- orthorhombic NbVAs [No. 62]: r2SCAN real part of the dielectric function at 633 nm -2.6, ε2 at 633 nm 23
- monoclinic K2HgSiS4 [No. 5]: r2SCAN+rVV10 electron effective mass 0.87 mₑ
- tetragonal BaCuAg [No. 119]: r2SCAN E_form -0.12 eV atom⁻¹
- Y4Ru3Rh [P4/mmm]: r2SCAN average Bader charge of Y 1.53 e, average Bader charge of Ru -1.52 e, average Bader charge of Rh -1.54 e
- rhombohedral BaCuZnGa [No. 160]: r2SCAN Ba 5d partial density of states at the Fermi level per eV per Ba atom 1.11, Cu 3d partial density of states at the Fermi level per eV per Cu atom 0.086, Zn 3d partial density of states at the Fermi level per eV per Zn atom 0.011, Ga 4s partial density of states at the Fermi level per eV per Ga atom 0.027, Ga 4p partial density of states at the Fermi level per eV per Ga atom 0.44
- orthorhombic MgZn4Al [No. 71]: r2SCAN Zn 3d partial density of states at the Fermi level per eV per Zn atom 0.008, Al 3p partial density of states at the Fermi level per eV per Al atom 0.29
- triclinic C15H9NO6 [No. 2]: r2SCAN+rVV10 shifted to the HSE06 gap calculated offset of the absorption onset above the band gap 0.03 eV, threshold energy for direct absorption of 10 per micrometer 2.76 eV, 589 nm absorption coefficient due to k-conserving transitions 0.00 per μm, η_max of an ideal 0.5 μm thick solar cell (direct transitions only) 10.5 %
- LiSr3As2H [Pnma]: r2SCAN rate of change of the band gap with pressure -4.7 meV/GPa, calculated bandgap volume deformation potential αV 0.19 eV, calculated direct band gap deformation potential ∂Eg,dir/∂ln V -0.14 eV, bulk modulus −V(∂P/∂V) 41.3 GPa
- hexagonal HoNiSn [No. 189]: r2SCAN average atomic basin volume of holmium from Bader analysis 16.4 Å³, average atomic basin volume of nickel from Bader analysis 18.2 Å³, average atomic basin volume of tin from Bader analysis 23.8 Å³
- NaBiZn2F8 [Cmmm]: HSE06 calculated smallest direct gap 6.17 eV, calculated band gap in the presence of spin-orbit coupling 5.13 eV, calculated smallest direct gap including spin–orbit coupling (SOC) 5.31 eV
- triclinic MgFe4P12O36 [No. 1]: r2SCAN+U E_form -2.34 eV atom⁻¹
- hexagonal Sr3La [No. 187]: r2SCAN average atomic basin volume of strontium from Bader analysis 43.9 Å³, average atomic basin volume of lanthanum from Bader analysis 68.7 Å³